Simulation summary

compound, space group, method, result
hexagonal Ba1 Ga2 Si2 Sr1, P63/mmc, r²SCAN, states at the Fermi level 0.37 per eV per atom
rhombohedral As1 Cu1 S1, R-3m, r²SCAN+rVV10, nearest neighbours (Cu–S) 2.23 Å; nearest neighbours (As–As) 2.50 Å
tetragonal Ga1 Ni1 O4 Rh1, P4122, r²SCAN+U, "electrons per atom (filled shells, Ni 3d) 8.2; band centre from the valence band top (filled shells, Ni 3d) -3.41 eV; electrons per atom (filled shells, Ga 4s) 0.5; band centre from the valence band top (filled shells, Ga 4s) -7.31 eV; electrons per atom (filled shells, Ga 4p) 0.7; band centre from the valence band top (filled shells, Ga 4p) -5.47 eV"
trigonal Ag1 F6 Mg1, P-31c, r²SCAN, bulk modulus 45 GPa
tetragonal Fe1 La1 Sr1 Y2, P4/mmm, r²SCAN, mean Bader basin volume (Sr) 27.1 Å³; mean Bader basin volume (La) 34.9 Å³; mean Bader basin volume (Y) 33.4 Å³; mean Bader basin volume (Fe) 41.9 Å³
hexagonal Gd1 La1 Si3 Zn6, P-6, r²SCAN, nearest neighbours (Zn–Si) 2.45 Å; nearest neighbours (Gd–Si) 3.09 Å; nearest neighbours (La–Si) 3.14 Å
trigonal Gd1 O4 Rb2 Tm1, P-3m1, r²SCAN shifted to the HSE06 gap, refractive index at long wavelengths 1.84; electronic permittivity 3.40; refractive index at 589 nm 1.87; birefringence at long wavelengths 0.061; birefringence at 589 nm 0.064; Abbe number 42
LaMg5Rh2, Immm, r²SCAN, volume 21 Å³/atom
tetragonal In2 Ni9 Y1, P4/mbm, r²SCAN, mean Bader basin volume (Y) 14.5 Å³; mean Bader basin volume (Ni) 12.6 Å³; mean Bader basin volume (In) 16.3 Å³
orthorhombic In1 Nb3 Rh4, Pmma, r²SCAN, mean Bader charge (Nb) 1.14 e; mean Bader charge (Rh) -0.95 e; mean Bader charge (In) 0.38 e
W4Ni2C, Fd-3m, r²SCAN, states at the Fermi level 0.53 per eV per atom
orthorhombic Cu2 Sc3 Zn9, Immm, r²SCAN, permittivity at 633 nm (ε1) -11; permittivity at 633 nm (ε2) 12
trigonal Cs2 Ga2 O7 Sb2, P-3m1, r²SCAN, mean Bader charge (Cs) 0.87 e; mean Bader charge (Ga) 1.96 e; mean Bader charge (Sb) 1.84 e; mean Bader charge (O) -1.33 e
rhombohedral Np3 O12 Pt1 Rb2, R-3m, r²SCAN+U, formation energy -2.4 eV/atom
Ti3PtO, I4/mcm, r²SCAN, hydrostatic bulk modulus 194 GPa
PdP2O6, Pmna, r²SCAN shifted to the HSE06 gap, onset of direct absorption at 1 per μm 4.21 eV; computed onset above band gap 0.24 eV; onset of direct absorption at 10 per μm 6.02 eV; direct absorption at 589 nm 0.00 per μm; efficiency of an ideal solar cell 0.5 μm thick by direct absorption 0.0 %